Simulation summary

- amorphous InGaZnO4 (cooled at 270 K/ps), 96 O atoms, defect-free, quenched sample 1: LAK on r2SCAN geometries (remark: such values missed their lab check; a learned potential made the glass) mean size of the quadrupole coupling C_Q of ¹⁷O (over all) 3.52 MHz, mean size of the quadrupole coupling C_Q of ¹⁷O (over the 53 bonded to 3 metals) 4.51 MHz, mean size of the quadrupole coupling C_Q of ¹⁷O (over the 43 bonded to 4 metals) 2.29 MHz